Formula; Space group; System; Method; Remark; Result
Rh2NiCu4; I4/mmm; -; HSE06; doubtful: the cell isn't fully relaxed; "average DOS within approximately ±0.2 eV of the Fermi level 0.295 states/eV per atom; spin polarisation of the electronic states near the Fermi level -2.79 %; maximum local spin moment 0.929 Bohr magnetons"
BaMg2Zn2; Cmmm; -; HSE12s; -; softest optical mode frequency at q = 0 (negative if unstable) 54.04 cm^-1
ordered Hf0.5Ti0.5Ru; Fm-3m; +2.4% biaxial strain in the (001) plane; r²SCAN; -; softest optical mode frequency at q = 0 (negative if unstable) 164.0 cm^-1
Mg4ZnCdS6; C2/m; -; PBEsol; -; volume per atom 17.6 Å^3/atom